Simulation summary

When RbBaBr3 (Pmmn, orthorhombic) is calculated with LDA, the computed band gap is 3.79 eV.